DFT results

trigonal Ag1 Br2 K1 (10-10) in #164 (t_film = 11.0 Å) was studied in PBEsol, where its calculated smallest valence-to-conduction band gap at the same k-point equals 2.157 eV. Within HSE06, a 2D sheet of bulk Janus 3R-MoSSe (3 monolayers) is found to have a calculated smallest valence-to-conduction band gap at the same k-point of 1.137 eV.